[LDA+SOC] InPd2La (No. 166): calculated band gap = 0.00 eV
[EAM (force field)] PtCo2Ti (No. 123), -0.75% biaxial strain in the (001) plane (remark: doubtful: it relaxed to a cell whose proportions differ from the given one's by over 8%): lowest optical phonon at the zone centre (negative if imaginary) = 139.9 cm⁻¹
[PET-OMat-S (machine-learned potential)] CuPdHfSi2 (No. 119): volume = 15.0 Å³ per atom
[PBEsol] Au2Ca3 (No. 164): bulk modulus = 42 GPa
[r²SCAN+D3(BJ)-ATM+SOC] CsBr2 (No. 12): volume = 43.7 Å³ per atom
[GFN1-xTB (tight binding)] ordered Si0.5Sn0.5 (No. 186): volume = 27.5 Å³ per atom
[r2SCAN] CuLaMg2 (No. 216): volume = 22.8 Å³ per atom
[r2SCAN] AuNiRu4 (No. 123): volume = 13.8 Å³ per atom
[SevenNet-l3i5 (machine-learned potential)] NbLuO4 (No. 125): energy of formation = -3.11 eV per atom
[PBEsol] W2Si3C5 (No. 160): bulk modulus = 238 GPa
[PBEsol] Sn2InPtBa (No. 44) (remark: without LO-TO splitting): top optical phonon = 179 cm⁻¹
[DD-r²SCANH] BiPO4 (No. 63): calculated band gap = 6.38 eV [lab value: BiPO4 (phase not stated): band gap = 3.7 eV]